Relaxed structures from a DFT study of Ge on Si's site at the C core of the basal 90° Shockley partial in SiC (P63mc)

They can include metastable forms and reference structures, such as a clean host or a free molecule. Learned potentials proposed many of the starting structures, and made any amorphous part.

The defect in the dipole's cell (C448GeSi447), relaxed in r2SCAN:
896
Lattice="19.5304 -20.1947 -1.4829 17.7455 20.1947 1.5496 0 0 12.3107" pbc="T T T"
C 7.001 -2.978 -0.08
Si 5.326 -2.252 -0.102
C 19.103 -17.97 -0.037
Si 20.901 -17.345 -0.037
C 20.984 -15.451 -0.012
C 15.689 -15.425 -0.016
Si 17.463 -14.802 -0.01
Si 22.776 -14.826 -0.004
C 17.5 -12.909 0.012
C 22.815 -12.921 0.022
Si 15.737 -12.277 0.013
Si 21.042 -12.286 0.02
Si 26.389 -12.312 0.046
C 10.429 -10.417 0.023
C 15.737 -10.398 0.033
C 21.052 -10.391 0.04
Si 13.964 -9.781 0.033
Si 19.273 -9.76 0.041
Si 24.619 -9.747 0.05
C 8.648 -7.953 0.004
Si 10.421 -7.359 0.038
C 31.812 -5.316 0.026
Si 6.933 -4.852 -0.034
Si 28.179 -4.574 0.036
C 33.735 -2.811 -0.01
C 28.169 -2.601 0.001
Si 31.967 -2.149 -0.025
C 26.399 -10.395 0.052
C 13.943 -7.904 0.053
C 19.251 -7.864 0.061
C 24.616 -7.83 0.065
C 29.973 -7.823 0.052
Si 15.698 -7.261 0.061
Si 21.023 -7.231 0.067
Si 26.399 -7.176 0.067
C 10.414 -5.511 0.063
C 15.647 -5.377 0.087
C 20.969 -5.339 0.089
C 26.384 -5.255 0.081
Si 12.14 -4.822 0.084
Si 17.394 -4.728 0.093
Si 22.738 -4.693 0.096
C 12.085 -2.935 0.133
C 17.282 -2.836 0.118
C 22.621 -2.799 0.126
Si 15.488 -2.219 0.129
Si 20.794 -2.187 0.121
Si 26.225 -2.075 0.133
C 20.576 -0.304 0.14
Si 18.769 0.323 0.131
Si 10.322 -2.405 0.167
C 15.255 -0.334 0.154
Si 13.428 0.278 0.2
Si 24.047 0.369 0.197
C 25.841 -0.22 0.302
C 9.897 -0.569 0.458
C 8.308 -0.556 1.101
C 29.621 -0.195 1.301
C 4.432 -2.875 1.447
Si 7.888 -2.391 1.441
Si 2.71 -2.213 1.449
C 2.929 -0.318 1.41
Si 4.757 0.294 1.364
Si 31.411 0.386 1.423
C 4.937 2.185 1.429
Si 6.777 2.77 1.439
Si 18.245 -17.333 1.504
C 23.657 -15.47 1.531
C 18.328 -15.442 1.525
Si 14.833 -14.778 1.527
Si 20.11 -14.812 1.531
C 14.857 -12.895 1.549
Si 7.767 -7.351 1.537
C 7.78 -5.494 1.519
C 30.999 -2.758 1.528
Si 34.669 -2.185 1.523
Si 29.209 -2.05 1.499
C 34.88 -0.291 1.486
Si 36.683 0.333 1.498
C 31.586 2.274 1.496
Si 33.36 2.881 1.509
Si 28.166 3.02 1.524
C 6.82 4.679 1.495
C 28.179 4.868 1.54
Si 29.948 5.45 1.538
Si 10.43 10.44 1.544
C 15.8 12.31 1.53
C 21.099 12.283 1.533
Si 17.584 12.932 1.526
Si 22.871 12.886 1.534
Si 12.242 12.976 1.528
C 17.644 14.824 1.504
C 22.907 14.763 1.51
Si 14.099 15.486 1.502
Si 19.434 15.452 1.499
C 19.553 17.349 1.467
Si 17.81 17.996 1.468
C 20.151 -12.913 1.555
C 25.488 -12.944 1.578
Si 13.092 -12.274 1.55
Si 18.383 -12.283 1.555
Si 23.712 -12.294 1.567
C 13.088 -10.408 1.567
C 18.389 -10.395 1.575
C 23.725 -10.388 1.584
Si 11.314 -9.809 1.565
Si 16.614 -9.766 1.576
Si 21.942 -9.754 1.584
Si 27.291 -9.745 1.595
C 11.303 -7.947 1.576
C 16.59 -7.877 1.597
C 21.928 -7.851 1.602
C 27.296 -7.817 1.602
Si 13.055 -7.3 1.592
Si 18.353 -7.244 1.603
Si 23.707 -7.209 1.608
Si 29.079 -7.169 1.59
C 13.021 -5.426 1.62
C 18.297 -5.356 1.627
C 23.666 -5.31 1.628
C 29.093 -5.235 1.577
Si 9.543 -4.917 1.601
Si 14.754 -4.754 1.63
Si 20.055 -4.714 1.633
Si 30.924 -4.659 1.562
Si 25.446 -4.645 1.631
C 21.249 2.229 1.647
C 26.43 2.389 1.638
Si 12.304 2.771 1.65
Si 17.701 2.837 1.642
Si 22.987 2.876 1.646
C 12.237 4.674 1.605
C 17.615 4.726 1.612
C 22.921 4.76 1.611
Si 8.626 5.291 1.563
Si 14.021 5.333 1.604
Si 19.379 5.365 1.608
Si 24.663 5.431 1.596
C 8.636 7.222 1.556
C 13.992 7.241 1.579
C 19.339 7.258 1.583
C 24.643 7.3 1.577
C 29.954 7.319 1.558
Si 12.204 7.866 1.57
Si 17.558 7.88 1.579
Si 22.869 7.894 1.579
Si 28.18 7.92 1.562
C 12.206 9.78 1.551
C 17.55 9.771 1.557
C 22.856 9.766 1.562
Si 15.776 10.408 1.551
Si 21.088 10.396 1.555
Si 26.397 10.379 1.565
C 9.556 -3.086 1.671
C 14.654 -2.86 1.663
C 19.936 -2.821 1.657
C 25.351 -2.745 1.669
Si 12.87 -2.261 1.682
Si 18.128 -2.202 1.658
Si 23.487 -2.156 1.67
C 17.92 -0.316 1.671
C 23.219 -0.279 1.722
Si 16.107 0.309 1.684
Si 21.418 0.338 1.683
C 10.51 2.088 1.652
C 15.938 2.202 1.652
C 12.577 -0.377 1.766
Si 10.705 0.189 1.897
Si 26.623 0.544 1.883
Si 7.491 0.208 2.748
Si 28.832 0.548 2.805
C 5.618 -0.359 2.874
C 19.103 -17.97 3.041
Si 20.901 -17.345 3.041
Si 6.934 -4.853 3.043
C 7.008 -2.979 2.991
Si 5.33 -2.253 2.972
C 32.237 -0.263 2.976
Si 2.072 0.321 2.957
Si 34.036 0.349 3.02
C 7.685 2.106 2.968
C 2.24 2.213 2.98
C 34.206 2.239 3.046
C 29.008 2.394 3.041
Si 4.055 2.827 2.976
Si 30.767 2.943 3.043
Si 5.93 5.334 3.035
C 14.975 14.841 3.044
C 20.288 14.807 3.043
Si 22.068 15.422 3.04
Si 16.778 15.465 3.039
C 16.894 17.363 3.012
C 20.984 -15.451 3.066
C 15.689 -15.425 3.062
Si 17.463 -14.802 3.068
Si 22.776 -14.826 3.073
C 17.5 -12.909 3.09
C 22.815 -12.921 3.1
Si 15.737 -12.277 3.091
Si 21.042 -12.286 3.098
Si 26.389 -12.312 3.124
C 10.429 -10.418 3.1
C 15.737 -10.398 3.11
C 21.053 -10.391 3.118
C 26.399 -10.395 3.13
Si 13.964 -9.781 3.11
Si 19.273 -9.761 3.118
Si 24.619 -9.747 3.127
C 8.648 -7.953 3.082
C 13.943 -7.902 3.129
C 19.251 -7.864 3.139
C 24.616 -7.83 3.143
C 29.973 -7.823 3.13
Si 10.421 -7.359 3.114
Si 15.697 -7.26 3.138
Si 21.023 -7.231 3.145
Si 26.399 -7.176 3.145
C 10.413 -5.51 3.138
C 31.812 -5.316 3.104
Si 28.179 -4.574 3.114
C 33.736 -2.811 3.068
C 28.169 -2.601 3.079
Si 31.967 -2.149 3.053
Si 9.544 2.695 3.141
C 9.527 4.629 3.12
C 14.935 4.711 3.15
C 25.545 4.831 3.136
C 30.812 4.816 3.071
Si 11.32 5.298 3.134
Si 16.709 5.354 3.146
Si 22.03 5.381 3.146
Si 27.3 5.465 3.09
C 11.31 7.222 3.111
C 16.671 7.252 3.121
C 21.995 7.267 3.122
C 27.295 7.326 3.099
Si 9.53 7.868 3.096
Si 14.885 7.873 3.115
Si 20.219 7.883 3.119
Si 25.519 7.912 3.112
C 9.537 9.791 3.084
C 14.882 9.773 3.093
C 20.207 9.767 3.098
C 25.511 9.772 3.105
Si 13.105 10.418 3.087
Si 18.438 10.404 3.092
Si 23.738 10.385 3.098
C 13.126 12.33 3.07
C 18.457 12.299 3.069
C 23.739 12.259 3.078
Si 14.92 12.945 3.065
Si 20.234 12.918 3.067
C 15.646 -5.376 3.164
C 20.969 -5.339 3.167
C 26.384 -5.255 3.159
Si 12.14 -4.82 3.162
Si 17.394 -4.728 3.169
Si 22.738 -4.693 3.174
C 12.085 -2.934 3.21
C 17.279 -2.835 3.194
C 22.622 -2.799 3.204
Si 10.321 -2.407 3.232
Si 15.483 -2.219 3.204
Si 20.795 -2.187 3.198
Si 26.225 -2.075 3.211
C 15.255 -0.334 3.232
C 20.576 -0.304 3.218
Si 18.77 0.323 3.208
C 13.245 2.171 3.201
C 18.605 2.215 3.185
C 23.866 2.26 3.191
Si 15.019 2.819 3.185
Si 20.357 2.851 3.181
Si 25.569 2.97 3.175
C 20.275 4.737 3.152
Si 13.428 0.279 3.278
Si 24.047 0.369 3.274
C 25.841 -0.22 3.379
C 9.896 -0.573 3.533
C 8.308 -0.558 4.178
C 29.621 -0.195 4.379
Si 4.758 0.293 4.441
C 4.432 -2.876 4.521
Si 7.888 -2.393 4.516
Si 2.71 -2.214 4.525
C 2.93 -0.318 4.487
Si 31.411 0.386 4.501
C 4.938 2.185 4.506
Si 6.777 2.769 4.516
C 19.551 17.349 4.545
Si 17.809 17.996 4.545
C 18.006 19.892 4.519
Si 18.245 -17.333 4.582
C 23.657 -15.47 4.608
C 18.328 -15.442 4.603
Si 14.833 -14.778 4.604
Si 20.11 -14.812 4.608
C 14.857 -12.895 4.626
C 20.151 -12.913 4.632
Si 13.092 -12.274 4.628
Si 18.383 -12.283 4.633
Si 23.712 -12.294 4.645
C 13.089 -10.408 4.644
Si 11.314 -9.809 4.642
Si 7.767 -7.352 4.614
C 7.779 -5.496 4.596
Si 30.924 -4.659 4.64
C 30.999 -2.758 4.606
Si 34.669 -2.185 4.601
Si 29.209 -2.05 4.577
C 34.879 -0.291 4.564
Si 36.683 0.333 4.575
C 31.586 2.274 4.574
Si 33.36 2.881 4.587
Si 28.166 3.02 4.602
C 6.82 4.678 4.572
C 28.179 4.868 4.618
Si 8.626 5.29 4.639
Si 29.948 5.45 4.615
C 8.636 7.222 4.633
C 29.954 7.319 4.636
Si 12.204 7.866 4.648
Si 28.18 7.92 4.639
C 12.206 9.78 4.629
C 17.55 9.771 4.634
C 22.856 9.766 4.639
Si 10.43 10.44 4.622
Si 15.776 10.408 4.628
Si 21.088 10.396 4.633
Si 26.397 10.379 4.642
C 15.799 12.31 4.607
C 21.099 12.283 4.61
Si 17.584 12.932 4.604
Si 22.871 12.886 4.611
Si 12.242 12.976 4.606
C 17.643 14.824 4.582
C 22.907 14.763 4.587
Si 14.099 15.486 4.579
Si 19.433 15.452 4.576
C 25.488 -12.944 4.655
C 18.389 -10.395 4.653
C 23.725 -10.389 4.662
Si 16.614 -9.766 4.653
Si 21.942 -9.754 4.661
Si 27.291 -9.745 4.672
C 11.304 -7.949 4.652
C 16.59 -7.876 4.674
C 21.928 -7.851 4.68
C 27.296 -7.817 4.68
Si 13.055 -7.3 4.669
Si 18.353 -7.244 4.68
Si 23.707 -7.209 4.685
Si 29.08 -7.169 4.667
C 13.021 -5.426 4.696
C 18.297 -5.356 4.703
C 23.666 -5.31 4.706
C 29.093 -5.235 4.654
Si 9.543 -4.92 4.676
Si 14.754 -4.754 4.707
Si 20.055 -4.714 4.71
Si 25.446 -4.645 4.709
C 9.556 -3.088 4.734
C 14.654 -2.86 4.739
C 19.936 -2.821 4.734
C 25.351 -2.745 4.747
Si 18.128 -2.202 4.734
Si 23.487 -2.156 4.748
C 17.92 -0.316 4.749
C 10.51 2.087 4.728
C 15.938 2.202 4.729
C 21.249 2.229 4.725
C 26.43 2.389 4.716
Si 12.304 2.77 4.727
Si 17.701 2.837 4.719
Si 22.987 2.876 4.724
C 12.237 4.674 4.683
C 17.614 4.726 4.69
C 22.921 4.76 4.688
Si 14.021 5.332 4.682
Si 19.379 5.365 4.685
Si 24.663 5.43 4.674
C 13.992 7.24 4.657
C 19.339 7.258 4.661
C 24.643 7.3 4.655
Si 17.558 7.88 4.656
Si 22.869 7.894 4.657
Si 12.87 -2.261 4.759
C 12.577 -0.377 4.844
C 23.219 -0.279 4.799
Si 16.106 0.309 4.762
Si 21.418 0.338 4.761
Si 10.704 0.187 4.973
Si 26.623 0.544 4.961
Si 7.491 0.207 5.825
Si 28.832 0.548 5.883
Si 5.327 -2.254 6.047
C 5.618 -0.36 5.951
Si 2.072 0.321 6.034
C 7.685 2.106 6.046
C 19.103 -17.97 6.118
Si 20.901 -17.345 6.118
C 20.984 -15.451 6.143
C 15.689 -15.425 6.139
Si 17.463 -14.802 6.145
Si 6.932 -4.855 6.12
C 7.001 -2.982 6.062
C 33.735 -2.811 6.146
Si 31.967 -2.149 6.131
C 32.237 -0.263 6.053
Si 34.036 0.349 6.098
C 2.241 2.213 6.058
C 34.206 2.239 6.124
C 29.008 2.394 6.119
Si 4.055 2.827 6.053
Si 30.767 2.943 6.121
C 30.812 4.816 6.149
Si 5.93 5.334 6.112
C 13.126 12.33 6.147
C 18.457 12.299 6.147
Si 14.92 12.945 6.143
Si 20.233 12.918 6.145
C 14.975 14.841 6.122
C 20.288 14.807 6.12
Si 22.068 15.422 6.116
Si 16.778 15.465 6.117
C 16.894 17.363 6.09
Si 22.776 -14.826 6.151
C 17.5 -12.909 6.168
C 22.815 -12.921 6.178
Si 15.737 -12.277 6.169
Si 21.042 -12.286 6.176
Si 26.389 -12.313 6.202
C 10.429 -10.417 6.178
C 15.737 -10.398 6.188
C 21.052 -10.391 6.195
C 26.399 -10.395 6.208
Si 13.964 -9.781 6.187
Si 19.273 -9.76 6.196
Si 24.619 -9.747 6.205
C 8.648 -7.954 6.159
C 13.943 -7.904 6.205
C 19.251 -7.864 6.216
C 24.616 -7.83 6.221
C 29.973 -7.823 6.207
Si 10.422 -7.362 6.189
Si 15.698 -7.261 6.215
Si 21.023 -7.231 6.222
Si 26.399 -7.176 6.222
C 10.415 -5.516 6.211
C 15.647 -5.377 6.24
C 20.969 -5.339 6.244
C 26.384 -5.255 6.237
C 31.812 -5.316 6.182
Si 12.14 -4.822 6.239
Si 17.394 -4.728 6.246
Si 28.179 -4.574 6.192
C 28.169 -2.601 6.156
Si 9.544 2.698 6.217
C 9.527 4.63 6.196
C 14.935 4.711 6.228
C 20.275 4.737 6.229
C 25.545 4.831 6.213
Si 11.32 5.299 6.212
Si 16.709 5.354 6.223
Si 22.03 5.381 6.223
Si 27.3 5.465 6.168
C 11.31 7.222 6.189
C 16.671 7.252 6.199
C 21.995 7.267 6.199
C 27.295 7.326 6.177
Si 9.53 7.868 6.173
Si 14.885 7.874 6.193
Si 20.219 7.883 6.196
Si 25.519 7.911 6.189
C 9.537 9.791 6.161
C 14.882 9.773 6.171
C 20.207 9.767 6.175
C 25.511 9.772 6.182
Si 13.105 10.418 6.165
Si 18.438 10.403 6.169
Si 23.737 10.385 6.175
C 23.739 12.258 6.156
Si 22.738 -4.693 6.251
C 12.085 -2.935 6.288
C 17.282 -2.835 6.27
C 22.621 -2.799 6.282
Si 10.32 -2.408 6.294
Si 15.488 -2.219 6.278
Si 20.794 -2.187 6.276
Si 26.225 -2.075 6.288
C 15.254 -0.334 6.309
C 20.576 -0.304 6.296
Si 18.769 0.323 6.286
C 13.245 2.172 6.279
C 18.605 2.215 6.262
C 23.866 2.26 6.269
Si 15.019 2.818 6.263
Si 20.357 2.851 6.259
Si 25.569 2.97 6.253
Si 13.425 0.279 6.356
Si 24.047 0.369 6.352
C 25.841 -0.22 6.457
C 9.895 -0.574 6.614
C 8.305 -0.562 7.256
C 29.621 -0.195 7.457
Si 4.757 0.293 7.518
C 4.436 -2.876 7.601
Si 7.878 -2.395 7.584
Si 2.712 -2.214 7.604
C 2.929 -0.318 7.564
C 34.88 -0.291 7.642
Si 31.411 0.386 7.578
C 4.938 2.184 7.583
Si 6.778 2.77 7.593
C 6.82 4.678 7.649
C 19.553 17.349 7.623
Si 17.81 17.996 7.623
C 18.006 19.891 7.596
Si 18.245 -17.333 7.66
C 23.657 -15.47 7.686
C 18.329 -15.442 7.681
Si 14.833 -14.777 7.682
Si 20.11 -14.812 7.686
C 14.857 -12.895 7.704
C 20.151 -12.913 7.71
C 25.488 -12.944 7.733
Si 13.092 -12.273 7.705
Si 18.383 -12.283 7.71
Si 23.712 -12.294 7.723
C 13.088 -10.407 7.722
C 18.389 -10.395 7.73
C 23.725 -10.388 7.739
Si 11.313 -9.808 7.721
Si 16.614 -9.766 7.731
Si 21.942 -9.754 7.739
C 11.302 -7.946 7.731
Si 7.764 -7.355 7.692
Si 13.056 -7.303 7.745
Si 29.079 -7.169 7.745
C 7.775 -5.502 7.674
C 29.093 -5.235 7.732
Si 9.538 -4.932 7.746
Si 30.924 -4.659 7.718
C 30.999 -2.758 7.684
Si 34.669 -2.185 7.678
Si 29.209 -2.05 7.655
Si 36.683 0.333 7.653
C 31.586 2.274 7.652
Si 33.36 2.881 7.665
Si 28.166 3.02 7.68
C 28.179 4.868 7.695
Si 8.626 5.29 7.717
Si 29.948 5.45 7.693
C 8.636 7.222 7.711
C 13.992 7.241 7.735
C 19.339 7.258 7.739
C 24.643 7.3 7.732
C 29.954 7.319 7.713
Si 12.204 7.866 7.726
Si 17.558 7.88 7.734
Si 22.868 7.893 7.734
Si 28.18 7.92 7.717
C 12.206 9.78 7.706
C 17.55 9.771 7.712
C 22.856 9.765 7.717
Si 10.43 10.44 7.699
Si 15.776 10.408 7.706
Si 21.088 10.396 7.711
Si 26.397 10.378 7.72
C 15.8 12.31 7.685
C 21.099 12.282 7.688
Si 17.584 12.932 7.682
Si 22.87 12.885 7.689
Si 12.242 12.976 7.683
C 17.644 14.824 7.659
C 22.906 14.762 7.664
Si 14.099 15.486 7.657
Si 19.434 15.452 7.654
Si 27.291 -9.745 7.75
C 16.589 -7.876 7.751
C 21.928 -7.85 7.758
C 27.296 -7.817 7.757
Si 18.353 -7.243 7.758
Si 23.707 -7.209 7.763
C 13.024 -5.431 7.771
C 18.296 -5.356 7.781
C 23.666 -5.31 7.784
Si 14.756 -4.754 7.783
Si 20.055 -4.714 7.788
Si 25.445 -4.645 7.787
C 9.531 -3.112 7.764
C 14.664 -2.861 7.812
C 19.935 -2.821 7.812
C 25.351 -2.745 7.824
Si 12.884 -2.261 7.831
Si 18.127 -2.202 7.812
Si 23.487 -2.157 7.825
C 17.92 -0.316 7.827
Si 16.106 0.308 7.839
Si 21.418 0.338 7.839
C 10.51 2.097 7.802
C 15.938 2.202 7.807
C 21.249 2.229 7.803
C 26.43 2.389 7.794
Si 12.305 2.774 7.804
Si 17.701 2.837 7.797
Si 22.987 2.876 7.801
C 12.238 4.676 7.761
C 17.614 4.726 7.767
C 22.921 4.76 7.766
Si 14.021 5.334 7.76
Si 19.379 5.365 7.763
Si 24.663 5.431 7.751
C 12.571 -0.377 7.923
C 23.218 -0.279 7.877
Si 10.695 0.204 8.048
Si 26.623 0.544 8.039
Si 7.485 0.209 8.902
C 5.615 -0.36 9.028
Si 28.832 0.548 8.96
C 7.014 -2.978 9.148
Si 5.333 -2.254 9.128
C 32.237 -0.263 9.131
Si 2.072 0.321 9.112
C 7.685 2.108 9.123
C 2.241 2.213 9.135
Si 4.056 2.827 9.131
C 19.103 -17.97 9.196
Si 20.901 -17.345 9.196
C 20.984 -15.451 9.221
C 15.689 -15.425 9.217
Si 17.463 -14.802 9.223
Si 22.776 -14.826 9.229
C 17.5 -12.909 9.245
Si 15.737 -12.277 9.246
C 8.648 -7.952 9.237
Si 6.935 -4.854 9.199
C 33.736 -2.811 9.224
C 28.169 -2.601 9.234
Si 31.968 -2.149 9.209
Si 34.036 0.349 9.175
C 34.206 2.239 9.201
C 29.008 2.394 9.197
Si 30.767 2.943 9.198
C 30.812 4.816 9.226
Si 5.93 5.334 9.19
Si 27.3 5.465 9.245
C 9.537 9.791 9.239
C 14.882 9.773 9.249
Si 13.105 10.418 9.242
Si 18.438 10.404 9.247
C 13.126 12.33 9.225
C 18.457 12.299 9.224
C 23.737 12.256 9.233
Si 14.92 12.945 9.22
Si 20.234 12.918 9.222
C 14.975 14.841 9.199
C 20.288 14.807 9.198
Si 22.069 15.421 9.195
Si 16.778 15.465 9.194
C 16.895 17.363 9.168
C 22.815 -12.921 9.255
Si 21.042 -12.286 9.253
Si 26.389 -12.312 9.279
C 10.429 -10.417 9.256
C 15.737 -10.398 9.266
C 21.052 -10.391 9.273
C 26.399 -10.395 9.285
Si 13.964 -9.781 9.266
Si 19.273 -9.76 9.274
Si 24.619 -9.747 9.283
C 13.942 -7.903 9.284
C 19.251 -7.864 9.294
C 24.616 -7.83 9.298
C 29.973 -7.823 9.285
Si 10.421 -7.354 9.27
Si 15.697 -7.26 9.293
Si 21.023 -7.231 9.3
Si 26.399 -7.176 9.3
C 10.414 -5.5 9.294
C 15.646 -5.376 9.319
C 20.969 -5.339 9.322
C 26.384 -5.255 9.314
C 31.813 -5.316 9.26
Si 12.152 -4.832 9.317
Si 17.394 -4.728 9.325
Si 22.738 -4.693 9.329
Si 28.179 -4.574 9.269
C 17.281 -2.836 9.349
C 18.605 2.215 9.34
C 23.866 2.26 9.347
Si 9.545 2.697 9.297
Si 15.019 2.819 9.341
Si 20.356 2.851 9.336
Si 25.569 2.97 9.331
C 9.528 4.63 9.275
C 14.936 4.711 9.305
C 20.275 4.737 9.307
C 25.545 4.831 9.291
Si 11.321 5.3 9.29
Si 16.71 5.354 9.301
Si 22.03 5.381 9.301
C 11.31 7.223 9.267
C 16.671 7.252 9.276
C 21.995 7.267 9.277
C 27.295 7.326 9.254
Si 9.53 7.868 9.251
Si 14.885 7.874 9.27
Si 20.219 7.883 9.274
Si 25.519 7.912 9.267
C 20.207 9.767 9.253
C 25.511 9.772 9.261
Si 23.737 10.384 9.253
C 12.15 -2.956 9.365
C 22.621 -2.799 9.359
Ge 10.331 -2.383 9.371
Si 15.486 -2.22 9.359
Si 20.794 -2.187 9.354
Si 26.225 -2.075 9.366
C 15.254 -0.335 9.387
C 20.576 -0.304 9.373
Si 13.425 0.279 9.433
Si 18.769 0.322 9.364
Si 24.047 0.369 9.43
C 13.244 2.173 9.357
C 25.841 -0.22 9.535
C 9.865 -0.497 9.699
C 8.299 -0.544 10.339
C 29.621 -0.195 10.535
C 2.93 -0.318 10.642
Si 4.757 0.293 10.596
Si 18.245 -17.333 10.737
C 4.436 -2.875 10.679
Si 7.88 -2.386 10.682
Si 2.712 -2.214 10.681
Si 29.209 -2.05 10.732
C 34.88 -0.291 10.719
Si 36.683 0.333 10.731
Si 31.411 0.386 10.656
C 4.938 2.185 10.661
C 31.586 2.274 10.729
Si 6.778 2.77 10.671
Si 33.36 2.881 10.743
C 6.82 4.679 10.727
C 17.644 14.824 10.737
C 22.908 14.763 10.743
Si 14.099 15.486 10.735
Si 19.434 15.452 10.732
C 19.553 17.349 10.7
Si 17.81 17.995 10.701
C 18.006 19.891 10.674
C 23.657 -15.47 10.764
C 18.329 -15.442 10.758
Si 14.833 -14.777 10.759
Si 20.11 -14.812 10.764
C 14.857 -12.895 10.782
C 20.151 -12.913 10.788
C 25.488 -12.944 10.811
Si 13.091 -12.273 10.783
Si 18.383 -12.283 10.788
Si 23.712 -12.294 10.8
C 13.088 -10.407 10.8
C 18.389 -10.395 10.808
C 23.725 -10.388 10.817
Si 11.313 -9.807 10.798
Si 16.614 -9.766 10.809
Si 21.942 -9.754 10.817
Si 27.291 -9.745 10.828
C 11.303 -7.945 10.809
C 16.589 -7.876 10.829
C 21.928 -7.85 10.836
C 27.296 -7.817 10.835
Si 7.766 -7.352 10.77
Si 13.056 -7.303 10.827
Si 18.353 -7.243 10.836
Si 23.707 -7.209 10.841
Si 29.079 -7.169 10.823
C 7.777 -5.497 10.753
C 29.092 -5.235 10.81
Si 9.539 -4.919 10.839
Si 30.924 -4.659 10.795
C 30.999 -2.758 10.761
Si 34.669 -2.185 10.756
Si 28.166 3.02 10.757
C 12.238 4.677 10.839
C 17.614 4.726 10.845
C 22.921 4.76 10.844
C 28.179 4.868 10.773
Si 8.626 5.291 10.795
Si 14.022 5.334 10.838
Si 19.379 5.365 10.841
Si 24.663 5.431 10.829
Si 29.948 5.45 10.771
C 8.636 7.222 10.789
C 13.992 7.242 10.812
C 19.339 7.258 10.816
C 24.643 7.3 10.81
C 29.954 7.319 10.791
Si 12.204 7.866 10.803
Si 17.558 7.88 10.812
Si 22.868 7.893 10.812
Si 28.18 7.92 10.795
C 12.206 9.78 10.784
C 17.55 9.771 10.79
C 22.856 9.765 10.795
Si 10.43 10.44 10.777
Si 15.776 10.408 10.784
Si 21.088 10.396 10.789
Si 26.398 10.38 10.798
C 15.8 12.31 10.763
C 21.099 12.283 10.766
Si 17.584 12.932 10.759
Si 22.871 12.886 10.767
Si 12.242 12.976 10.761
C 13.024 -5.432 10.856
C 18.296 -5.356 10.859
C 23.666 -5.31 10.861
Si 14.756 -4.755 10.864
Si 20.055 -4.714 10.865
Si 25.445 -4.645 10.865
C 9.532 -3.094 10.941
C 14.664 -2.861 10.901
C 19.936 -2.821 10.89
C 25.351 -2.745 10.902
Si 12.884 -2.263 10.921
Si 18.128 -2.202 10.89
Si 23.487 -2.157 10.903
C 17.92 -0.317 10.904
Si 16.106 0.308 10.917
Si 21.418 0.338 10.916
C 10.514 2.1 10.89
C 15.938 2.202 10.884
C 21.249 2.229 10.88
C 26.43 2.389 10.871
Si 12.306 2.776 10.884
Si 17.701 2.837 10.874
Si 22.987 2.876 10.879
C 12.575 -0.379 10.998
C 23.218 -0.279 10.955
Si 10.709 0.204 11.141
Si 26.623 0.544 11.116
Si 7.487 0.212 11.982
Si 28.832 0.548 12.038
C 5.616 -0.358 12.108
C 32.237 -0.263 12.209
Si 2.072 0.321 12.19
C 7.684 2.11 12.202
C 2.241 2.213 12.213
Si 4.055 2.827 12.208
C 16.895 17.363 12.245
Si 34.036 0.349 12.253
C 34.206 2.239 12.279
C 29.008 2.394 12.274
Si 30.767 2.943 12.276
C 30.812 4.816 12.304
Si 5.93 5.334 12.268
Si 27.3 5.466 12.323
C 11.31 7.223 12.344
C 27.295 7.326 12.332
Si 9.53 7.868 12.329
Si 14.885 7.874 12.348
Si 25.519 7.912 12.345
C 9.537 9.791 12.317
C 14.882 9.773 12.326
C 20.207 9.767 12.331
C 25.511 9.773 12.338
Si 13.105 10.418 12.32
Si 18.438 10.404 12.325
Si 23.737 10.385 12.331
C 13.126 12.33 12.303
C 18.457 12.299 12.302
C 23.738 12.258 12.311
Si 14.92 12.945 12.298
Si 20.234 12.918 12.3
C 14.975 14.841 12.277
C 20.288 14.807 12.276
Si 22.069 15.422 12.272
Si 16.778 15.465 12.272
C 13.246 2.171 12.434
C 18.605 2.215 12.417
C 23.866 2.26 12.424
Si 9.544 2.7 12.377
Si 15.02 2.818 12.418
Si 20.357 2.851 12.414
Si 25.57 2.97 12.408
C 9.527 4.632 12.354
C 14.936 4.711 12.383
C 20.275 4.737 12.385
C 25.545 4.831 12.369
Si 11.32 5.3 12.368
Si 16.71 5.354 12.379
Si 22.03 5.381 12.379
C 16.671 7.252 12.354
C 21.995 7.267 12.355
Si 20.219 7.883 12.352
C 18.006 19.892 13.752
